{"formula": "amorphous InGaZnO₄", "case": "O atom (bonded to 2 In and 1 Ga; 2.90 Å from the defect) at an O vacancy holding one H (charge +1; as H on metal; the missing O was bonded to 1 In, 2 Ga and 1 Zn; nearest metals Ga at 1.8 Å, Zn at 2.1 Å, In at 2.3 Å, Ga at 2.3 Å and Ga at 3.4 Å)", "xc": "r²SCAN", "remark": "such values missed their lab check; a learned potential made the glass", "electric quadrupole coupling constant C_Q of the O-17 nucleus [MHz]": 4.58, "EFG asymmetry parameter η": 0.86}